Computed values

Within r²SCAN+rVV10, the reaction O-H* + O-Cu(hfac)* → (O)2Cu* + Hhfac (later ligand exchange; following O-H* + Cu(hfac)2 → O-Cu(hfac)* + Hhfac; the grafted Cu is bonded to one O and one OH of the surface) on amorphous SiO2 with 4.1 OH per nm² (1.45 nm² cell) (remark: one patch of a glass that a learned potential made) is found to have a zero-point correction to the activation barrier of -0.03 eV.
The reaction SiH(NMe2)3 → SiH(NMe2)2* + NMe2* (dissociative adsorption) on bare Ge(100) surface with buckled (asymmetric) dimers ordered p(2×2) (slab model with a 1.28 nm² lateral cell) was studied in r²SCAN+rVV10, where its zero-point correction to the activation barrier (from the adsorbed state) equals -0.04 eV, its zero-point correction to the transition-state energy (relative to the separated reactants) equals -0.01 eV, its zero-point correction to the adsorption energy before reaction equals 0.04 eV and its zero-point correction to the reaction energy (from the separated reactants to the product) equals -0.01 eV.